First-principles data

Formula	Symmetry	Case	Functional	Remark	Result
lone W atom adsorbed on Ta(110) with both in-plane lattice constants expanded by 3%	-	-	r²SCAN+rVV10	the program warned about an electronic state	distance to the nearest Ta atom (at its lowest site) 2.50 Å; height above the clean surface's outermost atom (at its lowest site) 1.52 Å; Bader charge (at its lowest site) -0.75 e; magnitude of its Hirshfeld spin moment (at its lowest site) 0.01 μB
Mg-Hf co-doped h-BN-like AlN (8.33% Mg, 8.33% Hf of cation sites), constrained to be planar	-	pinned to the wurtzite polymorph's (0001) surface mesh, biaxial in-plane strain of -3%, cation disorder from a single Al₄₀Mg₄Hf₄N₄₈ SQS	HSE06 on r²SCAN+rVV10 geometries	this method missed its lab check	calculated band gap (counting any defect levels) 3.2 eV
hydrogen-terminated silicon (111) with one Si-H bond per top-layer atom	-	etch step (*Si)3Si• + C2F6(g) → (*Si)3SiF + CF3(CF2)(g) (the dangling bond taking F from C2F6), 1.15 nm² surface cell	transition-state theory on HSE06-D3(BJ)//r²SCAN+rVV10	this method missed its lab check on barriers; semilocal DFT tends to lower or remove radicals' barriers	log10 of the rate of crossing the barrier in s⁻¹ (from the gas at 1 Torr, per free site, 25 °C) -18.1; log10 of the rate of crossing the barrier in s⁻¹ (from the gas at 1 Torr, per free site, 250 °C) -9.3; log10 of the rate of crossing the barrier in s⁻¹ (from the gas at 1 Torr, per free site, 600 °C) -4.4; log10 of the rate constant of crossing the barrier in s⁻¹ (from the adsorbed state, 25 °C) -9.0; log10 of the rate constant of crossing the barrier in s⁻¹ (from the adsorbed state, 250 °C) 0.4
Ga-Zn-O in the amorphous phase (Ga:Zn at. ratio 1:1)	-	O atom (bonded to 1 Ga and 2 Zn; 2.71 Å from the defect) at an O vacancy with one H 3.9 Å away (charge -1; as H on metal; the missing O was bonded to 3 Ga; the metals nearest to the vacant site are Ga at 1.3 Å, Ga at 1.5 Å, Zn at 1.8 Å, Zn at 3.2 Å and Zn at 3.3 Å)	r2SCAN meta-GGA	such values missed their lab check; a learned potential made the glass; metals trap two of the electrons	quadrupole coupling C_Q of ¹⁷O 4.70 MHz; field-gradient asymmetry η 0.37
In-Ga-O in the amorphous phase (In:Ga at. ratio 1:5)	-	Ga atom (bonded to 5 O; to 6 O without the defect; 2.85 Å from the defect) at an O vacancy holding two H (charge +2; as one H on metal and a hydroxyl; the missing O was bonded to 1 In and 2 Ga; nearest metals Ga at 1.8 Å, Ga at 1.9 Å, In at 2.3 Å, Ga at 3.1 Å and Ga at 3.3 Å)	r2SCAN meta-GGA	such values missed their lab check; a learned potential made the glass	quadrupole coupling C_Q of ⁷¹Ga 30.6 MHz; field-gradient asymmetry η 0.65
gas-phase dissociative ionization e⁻ + Sn(NMe2)2 → Sn(NMe2) + NMe2⁺ (rearranged) + 2 e⁻	-	-	CCSD(T)//ωB97X-D3(BJ)	not checked against measurements	thermochemical threshold energy at 0 K 8.35 eV
amorphous InGaZnO4	-	Zn atom (bonded to 4 O; 3.79 Å from the defect) at an O vacancy with one H 4.0 Å away (charge -1; as H on metal; the missing O was bonded to 1 In, 1 Ga and 1 Zn; the metals nearest to the vacant site are Ga at 1.4 Å, In at 1.7 Å, Zn at 2.2 Å, Zn at 3.3 Å and In at 3.5 Å)	LAK on r²SCAN geometries	such values missed their lab check; a learned potential made the glass; metals trap two of the electrons, and in HSE06 such forms are almost never as stable as charge +1	quadrupole coupling C_Q of ⁶⁷Zn 17.8 MHz
gaseous Mg(EtCp)(OH)	-	name: (ethylcyclopentadienyl)(hydroxo)magnesium	binary-encounter-Bethe (BEB) theory on G0W0 levels//ωB97X-D3(BJ)	not checked against measurements	electron energy at the peak of the ionization cross section 72 eV
tetragonal NbP	No. 109	freestanding 1.84 nm thick membrane with (100) surface orientation, made, 11-layer slab at 300 K, current in the [001] direction	r2SCAN meta-GGA	not checked against measurements; magnetic here, unlike the bulk, perhaps spuriously; functionals differ widely on its moments; very sensitive to the Fermi level	ballistic conductance per width (Fermi level shifted by -0.2 eV) 1.93 G₀/nm; ballistic conductance per width (Fermi level shifted by -0.1 eV) 2.48 G₀/nm; ballistic conductance per width (Fermi level shifted by +0.1 eV) 1.58 G₀/nm; ballistic conductance per width (Fermi level shifted by +0.2 eV) 2.11 G₀/nm
amorphous In-Ga oxide (In:Ga = 2:1)	-	O atom (bonded to 4 In; 2.60 Å from the defect) at an O vacancy holding two H (charge +2; as one H on metal and a hydroxyl; the missing O was bonded to 4 In; nearest metals In at 2.1 Å, In at 2.2 Å, In at 2.5 Å, In at 2.6 Å and Ga at 3.6 Å)	r2SCAN meta-GGA	such values missed their lab check; a learned potential made the glass	quadrupole coupling C_Q of ¹⁷O 3.85 MHz; field-gradient asymmetry η 0.48
amorphous In-Ga-Zn-O (In:Ga:Zn = 2:1:1)	-	In atom (neighbours O at 2.09, 2.12 and 2.17 Å; H at 1.91 Å; nearest metal Ga at 3.17 Å; 1.71 Å from the defect) with the most spin in its sphere at an O vacancy holding one H (charge 0; as H on metal; the missing O was bonded to 2 In and 1 Ga; nearest metals In at 1.7 Å, Ga at 2.0 Å, In at 2.2 Å, Zn at 3.8 Å and In at 3.9 Å)	r2SCAN meta-GGA	not checked against measurements; a learned potential made the glass; it may ionize in a larger cell; this method's Ga and In couplings were 30 to 70% too small in two measured radicals; the isotropic part lacks core polarization; this form is never the stable one in HSE06	isotropic ¹¹⁵In hyperfine coupling 2303 MHz; principal ¹¹⁵In hyperfine value (smallest in size) 2239 MHz; principal ¹¹⁵In hyperfine value (middle in size) 2245 MHz; principal ¹¹⁵In hyperfine value (largest in size) 2425 MHz
bilayer of HfSSe (S-Hf-Se from the bottom) on HfSSe (Se-Hf-S from the bottom) in AcB AcB stacking	-	stacking written from the bottom layer up, anion sites capitalized	optB86b-vdW	not checked against measurements	interlayer shear mode of rigid layers 15.1 cm-1; interlayer breathing mode of rigid layers 29.8 cm-1
gaseous ScCl2(NEtMe)	-	name: dichloro(ethylmethylamido)scandium	binary-encounter-Bethe (BEB) theory on G0W0 levels//ωB97X-D3(BJ)	not checked against measurements	electron-impact ionization rate coefficient (Maxwellian electrons, kT = 2 eV) 5.2e-16 m³/s; electron-impact ionization rate coefficient (Maxwellian electrons, kT = 3 eV) 4.4e-15 m³/s; electron-impact ionization rate coefficient (Maxwellian electrons, kT = 5 eV) 3e-14 m³/s; electron-impact ionization rate coefficient (Maxwellian electrons, kT = 10 eV) 1.5e-13 m³/s
Cu3Al	Pmmn	free-standing 1.47 nm thick (100) film, with the a axis shorter than b, 7 atomic layers	PBEsol on rescaled r²SCAN geometries	this method missed its lab check on elements' work functions	work function 4.88 eV
Ge dangling bond with three Ge back-bonds in the near-interface region of Ge(001) covered by SiO₂	-	1.1 Å into the Ge from interface 2, total charge 0, reaction: Ge-H → bare Ge + H in a nearby bond	HSE06 hybrid DFT	one path at one site in one model; not checked against measurements	forward barrier 1.98 eV
rutile GeO₂	-	substitutional osmium impurity at the germanium site, net spin moment: 0 μB for charge +2, 1 μB for charge +1	r²SCAN + one-dimensional multiphonon theory with HSE06 coupling	other routes probably dominate; such values missed their lab check badly, and real capture can be far faster	direct multiphonon capture cross-section at 300 K (hole capture at charge +1) 3.7e-24 cm²
alpha-BeO	-	tungsten at an interstitial site, in the lowest-energy configuration along its migration path	DFT (PBEsol)	a rival form or path lies close; the supercell may bias an open shell's anisotropy; not checked against measurements	lowest principal value of the elastic dipole (positive if it expands the crystal) (charge +2, Fermi level at the valence band top) 22.7 eV; middle principal value of the elastic dipole (positive if it expands the crystal) (charge +2, Fermi level at the valence band top) 31.4 eV; highest principal value of the elastic dipole (positive if it expands the crystal) (charge +2, Fermi level at the valence band top) 35.9 eV
surface step Rh(acac)(CO)₂* → Rh(acac)(CO)* + CO* on Al-precovered Rh(211) (5.6 Al/nm²)	-	1.78 nm² cell, acac: acetylacetonate	rev-vdW-DF2	-	Rh-C distance in the transition state (breaking bond) 2.36 Å; magnitude of the transition state's imaginary frequency (rigid slab) 62 cm-1; net Bader charge on the adsorbate in the transition state -2.29 e; zero-point correction to the forward barrier -0.04 eV
the reaction CoCp2* → Co(cyclo[CCHCHCHCH])(Cp)* + H* on Co/Si-terminated CoSi(100) precovered with 1.9 (Cp) per nm²	-	1.56 nm² cell	r²SCAN+rVV10//rev-vdW-DF2	the same calculation in rev-vdW-DF2 missed its lab check on clean surfaces' barriers; any barrier to entering the layer is left out; the slab's lower magnetic state isn't used	energy of the transition state relative to the gas-phase reactant -1.20 eV
zinc-blende GeSi	No. 216	substitutional boron impurity at the germanium site paired with fluorine at an interstitial site, an ordered alloy, charge -1, spin 1/2, about Cs symmetry, nucleus: Ge with 1 F at 2.24 Å and 3 Si at 2.35 to 2.36 Å, with the most spin	r²SCAN on HSE06 geometries	this charge is never the stable one; probably depends on the cell's size	net spin on the atom (in its Voronoi cell) 0.295 electrons
monoclinic HfO₂	No. 14	substitutional magnesium impurity at the hafnium site paired with a substitutional scandium impurity at the hafnium site, charge state -1	r2SCAN meta-GGA	-	Bader charge of Hf (one atom 4.4 Å from the defect's centre) 2.64 e; Bader charge of Hf (one atom 4.5 Å from the defect's centre) 2.64 e
otherwise H-covered 2×1 surface of 3C-SiC(001)	-	reaction Br* + H* → HBr(g) (recombinative desorption) at the two atoms of one dimer (Si-Br and Si-H), 1.52 nm² surface cell	RPBE//r²SCAN+rVV10	not checked against measurements	reaction energy (to the separated products) 3.13 eV
orthorhombic Si₂Ti	No. 63	freestanding 0.71 nm thick membrane with (001) surface orientation, made, 4-layer slab at 300 K, current in the [100] direction	r2SCAN meta-GGA	not checked against measurements	ballistic conductance per width 4.65 G₀/nm; ballistic conductance per cross-sectional area 0.505 ×10¹⁵ S/m²; ratio to the bulk's ballistic conductance per area 1.39; ratio to the bulk's conductivity (at the same constant relaxation time) 1.18
a-Ga₂O₃	-	O atom (bonded to 3 Ga; 2.07 Å from the defect) at an O vacancy (charge +2; the missing O was bonded to 3 Ga; nearest metals Ga at 1.7 Å, Ga at 2.0 Å, Ga at 2.8 Å, Ga at 3.3 Å and Ga at 3.3 Å)	LAK on r²SCAN geometries	such values missed their lab check; a learned potential made the glass; includes a lasting rearrangement of the glass	quadrupole coupling C_Q of ¹⁷O 5.92 MHz
P42/nmc tetragonal HfO₂, La on 6.25% of cation sites, compensating O vacancies on 1.56% of O sites	-	in-plane cell vectors of the polar phase's (001) plane scaled by 0% biaxial strain, own orientation of lowest energy, one special quasi-random Hf₃₀La₂O₆₃ cell	DFT-LDA	the same calculation in r2SCAN+rVV10 missed its lab check; the tetragonal cell is distorted, and is tetragonal only on average	mean static permittivity (at fixed strain) 28.5; static permittivity normal to the film (at fixed strain, with its fourfold axis along the film's normal) 24.0; lowest principal static permittivity (at fixed strain) 23.8; middle principal static permittivity (at fixed strain) 24.0; highest principal static permittivity (at fixed strain) 37.6
α-cristobalite SiO2(101) with 4.9 OCH3 per nm²	-	etch step (*O)3Si(OCH3) + HCl(g) → (*O)3SiCl + CH3OH(g) (HCl replacing OCH3), 1.63 nm² cell	transition-state theory on r²SCAN+rVV10	this method missed its lab check on barriers	log10 of the rate of crossing the barrier in s⁻¹ (from the gas at 1 Torr, per free site, 25 °C) -15.6; log10 of the rate of crossing the barrier in s⁻¹ (from the gas at 1 Torr, per free site, 250 °C) -8.0; log10 of the rate of crossing the barrier in s⁻¹ (from the gas at 1 Torr, per free site, 600 °C) -3.9; log10 of the rate constant of crossing the barrier in s⁻¹ (from the adsorbed state, 25 °C) -11.6; log10 of the rate constant of crossing the barrier in s⁻¹ (from the adsorbed state, 250 °C) -1.6; log10 of the rate constant of crossing the barrier in s⁻¹ (from the adsorbed state, 600 °C) 3.6
the reaction NH3* → NH2* + H* on Ir(111) precovered with 7.8 CO per nm²	-	1.03 nm² cell	r²SCAN+rVV10//rev-vdW-DF2	not checked against measurements; the layer rearranges into a higher form than its reference, and a lower one may exist	reaction energy (each species adsorbed separately) 0.36 eV
rhombohedral AlLaO₃	No. 167	oxygen-site vacancy, net spin moment: 0 μB for charge +2, 1 μB for charge +1	HSE06 + one-dimensional multiphonon theory	other routes probably dominate; such values missed their lab check badly, and real capture can be far faster	direct multiphonon capture cross-section at 300 K (electron capture at charge +2) 8.1e-15 cm²; direct multiphonon capture cross-section at 150 K (electron capture at charge +2) 7.5e-15 cm²; direct multiphonon capture cross-section at 450 K (electron capture at charge +2) 9.6e-15 cm²; direct multiphonon capture coefficient at 300 K (electron capture at charge +2) 1.3e-07 cm³/s; activation energy of the capture cross-section near 300 K (electron capture at charge +2) 0.01 eV
amorphous In-Ga-Zn-O (In:Ga:Zn = 1:3:6)	-	15 O atoms (those within 4 Å of the defect) at an O vacancy holding one H (charge -1; as H on metal; the missing O was bonded to 1 In, 1 Ga and 2 Zn; nearest metals Zn at 1.5 Å, Ga at 1.7 Å, Zn at 2.0 Å, In at 2.6 Å and Ga at 3.5 Å)	r2SCAN meta-GGA	not checked against measurements; a learned potential made the glass; metals trap two of the electrons, and in HSE06 such forms are almost never as stable as charge +1; without the cell's charged background, about 0.2 eV higher per unit of positive charge	mean initial-state O 1s binding-energy shift (relative to the same atoms without the defect) -0.15 eV
O adatom on Si-terminated tetragonal WSi₂(112) at an O precoverage of 12.9 nm⁻²	-	surface cell area 1.24 nm²	optB88-vdW//rev-vdW-DF2	the same calculation in rev-vdW-DF2 missed its lab check on clean surfaces; the surface itself rearranges; the layer rearranges into a higher form than its reference, and a lower one may exist; may include a further rebuilding of the surface	formation energy (against H2O(g) and H2(g)) -1.20 eV; change in adsorption energy from the clean surface (positive if weaker) -0.13 eV
SiBrI(a) → SiI(a) + Br(a) on the Si-terminated (110) face of Mo₅Si₃	-	-	harmonic transition-state theory on r²SCAN+rVV10//rev-vdW-DF2	the same calculation in rev-vdW-DF2 missed its lab check on barriers	log10 of the forward rate constant in s⁻¹ (200 °C) 5.7; log10 of the forward rate constant in s⁻¹ (300 °C) 6.9; log10 of the forward rate constant in s⁻¹ (400 °C) 7.8; log10 of the backward rate constant in s⁻¹ (300 °C, per site at unit coverages) 2.3
gaseous Ru(C2H4)	-	name: (ethylene)ruthenium	binary-encounter-Bethe (BEB) theory on G0W0 levels//ωB97X-D3(BJ)	not checked against measurements	total electron-impact ionization cross section at 8 eV 0.378 Å²; total electron-impact ionization cross section at 10 eV 1.66 Å²; total electron-impact ionization cross section at 12 eV 3.13 Å²; total electron-impact ionization cross section at 15 eV 5.27 Å²; total electron-impact ionization cross section at 20 eV 8.38 Å²; total electron-impact ionization cross section at 30 eV 12.2 Å²